Computed values

pair of bare Cu(111) and, as its reference, amorphous SiO2 with 4.1 OH/nm², initial uptake of pentakis(dimethylamido)tantalum after the inhibitor acetylacetone (enol) (100 Pa; a full layer wherever it stays), p_precursor = 10 Pa
functional: transition-state theory on rev-vdW-DF2//r2SCAN+rVV10 (no better than guessing on published processes)
remark: this method missed its lab check on sticking probabilities; first steps on ideal surfaces, not a film's selectivity; one patch of a glass that a learned potential made; the slab has a lower form; this approach missed its lab check on selectivity; uptake on Cu(111) may be too high
lg of the substrate-to-substrate uptake rate ratio, Cu(111) divided by SiO2, T = 150 °C: -0.9
lg of the substrate-to-substrate uptake rate ratio, Cu(111) divided by SiO2, T = 250 °C: -1.8
lg of the substrate-to-substrate uptake rate ratio, Cu(111) divided by SiO2, T = 350 °C: -2.3